pseudomorphic Ge on Si(001), mean line of the regular Ge atoms inside the Ge in a stack / PBEsol on HSE06 geometries (remark: one small model of the interface) / std. dev. over atoms of the initial-state Ge 2p BE shift 0.00 eV